## InErTe2 (space group R-3m), compare: elements
LDA results
remark: 4f levels left out
LDA equilibrium volume: 30.34 A^3/atom
energy of formation ΔE_f (DFT-LDA): -0.923 eV/atom